PBE+D3(BJ) gives W₃MoS₄Se₄ (P3m1) (+2.4% uniaxial strain along [1-100]) a hole mass (harmonic mean over directions) of 0.768 m_e, an energy relative to the unstrained cell of 6.548 meV/atom and a uniaxial stress, positive in tension of 4.730 GPa.